DFT results

Compound & Space group & System & Method & Remark & Result \\
\hline
Sn$_{3}$Nb$_{2}$S$_{6}$Se$_{4}$ & #1 & vanadium replacing Sn (next to 4 S and 2 Se), 1 in 6 & r²SCAN+D3(BJ) & - & substitutional energy -1.23 eV \\
TiNi2Al5 & I4/mmm & - & PBEsol & - & D(E) averaged from about 0.4 eV below to about 0.4 eV above E$_{F}$ 0.338 states/eV per atom \\
(100) zircon lutetium orthovanadate surface & - & 10.5 Å film & PBEsol & - & EA 4.70 eV \\
(100) Co$_{2}$RhFe surface & #119 & 3.6 Å film & r²SCAN+rVV10 & - & magnetization M 2.09 μB/atom \\
calcium metagermanate perovskite & #62 & Se replacing Ge (SeGe), 1 in 8 & DD-RSH-CAM & - & computed largest spacing between adjacent energy levels near the Fermi level 4.668 eV; computed energy gap between occupied and unoccupied states 4.668 eV \\
CoCdC$_{2}$O$_{6}$ & #148 & neutral vacant O site (VO), 40-atom cell, from the pure elements & PBEsol & - & defect formation energy 4.41 eV \\
Nb$_{3}$Ti$_{5}$N$_{8}$ & #2 & - & HSE06 & - & D(E) averaged from about 0.4 eV below to about 0.4 eV above E$_{F}$ 0.352 states/eV per atom \\
Ga$_{5}$In$_{3}$Se$_{4}$S$_{4}$ & #1 & P replacing S (PS) (site 2 of 4), 1 in 8 & r²SCAN+D3(BJ) & doubtful: the moment doesn't fit the electron count, so bands are partly filled on this k-mesh & total magnetization of the cell 0.778 μ_B; maximum local spin moment 0.175 μ_B \\
Ti$_{3}$NbO$_{8}$ & #25 & neutral Nb on the Ti site (NbTi) (site 1 of 3), 24-atom cell, from the pure elements & r2SCAN & - & defect formation energy 2.32 eV \\
CGe$_{3}$ & #59 & - & HSE06 & - & computed bandgap energy 0.00 eV \\
Sr2SnO4 & P42/ncm & Mn substituting for Sn, 1 in 4 & SCAN+rVV10 & doubtful: it includes the strain energy of another functional's geometry & substitutional energy -1.02 eV \\
Sn$_{7}$SiGe$_{8}$ & #1 & - & r2SCAN & - & lattice parameter a 4.282 Å; length of lattice vector b 7.400 Å; c-axis lattice parameter 14.65 Å \\
(001) Zn$_{4}$Cu$_{2}$Y$_{3}$ surface & #12 & 15.1 Å film & r2SCAN & - & D(E) averaged from about 0.2 eV below to about 0.2 eV above E$_{F}$ 0.793 states/eV per atom \\
Mg2CuNiGe2 & - & (010) film, about 12 Å thick ({001} on the underlying tetragonal axes), with In for the outermost Mg & HSEsol & doubtful & D(E) averaged from about 0.2 eV below to about 0.2 eV above E$_{F}$ 0.450 states/eV per atom \\
IrZr & #63 & - & r2SCAN & - & computed bandgap energy 0.00 eV \\
TeS$_{2}$ (tellurium disulfide) & #5 & - & GW (G₀W₀@HSE06) & - & computed bandgap energy 2.14 eV \\
(11-20) In$_{3}$CuAg$_{4}$ surface & #156 & 6.1 Å film & HSE06 & - & WF 4.17 eV \\
ZrSc$_{4}$N$_{4}$ & #87 & - & r2SCAN & - & formation energy -1.91 eV atom⁻¹ \\
(110) AlCuRhSc surface & #216 & 10.9 Å film & PBEsol & - & D(E) averaged from about 0.2 eV below to about 0.2 eV above E$_{F}$ 0.606 states/eV per atom \\
(110) In$_{3}$Se$_{4}$ surface & #12 & 7.6 Å film & HSE03 & - & WF 4.37 eV \\
Ti$_{6}$C$_{3}$O$_{2}$ & #12 & - & r2SCAN & - & formation energy -1.72 eV atom⁻¹ \\
Cu2Ni4Pd & Cm & - & r2SCAN & - & computed bandgap energy 0.00 eV \\
Ca$_{5}$SrS$_{6}$ & #12 & P replacing S (PS) (site 2 of 2), 1 in 24 & r2SCAN & doubtful: two programs disagree under PBEsol & maximum local spin moment 0.608 μ_B \\
ZrCl & - & neutral Cl vacancy in a sheet, 36-atom cell & r2SCAN & doubtful & WF 4.49 eV \\
GaPtU & #189 & - & MACE-MPA-0 (machine-learned potential) & - & elastic tensor component C$_{44}$ 60.93 GPa; Voigt-Reuss-Hill Poisson ratio ν$_{VRH}$ 0.350 \\
Sn$_{3}$O$_{4}$ (tritin tetroxide) & #14 & Te replacing Sn (TeSn) (3-fold site), 1 in 12 & r²SCAN+rVV10 & - & lattice parameter a 8.103 Å; length of lattice vector b 4.848 Å; c-axis lattice parameter 5.777 Å; mean distance between the dopant and its 3 nearest neighbours 2.239 Å; change in average atomic volume -0.073 % \\
TaHf$_{2}$Se$_{6}$ & #148 & isolated sheet, 4 layers & HSEsol & - & D(E) averaged from about 0.2 eV below to about 0.2 eV above E$_{F}$ 0.341 states/eV per atom \\
In$_{6}$TiSc$_{5}$ & #71 & - & r2SCAN & - & V/N 21.8 Å³ per atom \\
Si$_{4}$C$_{3}$Ge & #31 & P replacing C (PC) (site 1 of 3), 1 in 12 & PBEsol & - & substitutional energy 1.38 eV \\
Al$_{8}$Mg$_{3}$Ca & #156 & - & PBEsol & - & D(E) averaged from about 0.4 eV below to about 0.4 eV above E$_{F}$ 0.436 states/eV per atom \\
Au$_{2}$IrMg$_{3}$ & #123 & - & PBEsol & - & D(E) averaged from about 0.4 eV below to about 0.4 eV above E$_{F}$ 0.313 states/eV per atom \\
Pd$_{5}$La$_{2}$Ge$_{2}$ & #123 & neutral vacant Pd site (VPd) (12-fold site), 36-atom cell & HSEsol & - & D(E) averaged from about 0.4 eV below to about 0.4 eV above E$_{F}$ 0.372 states/eV per atom \\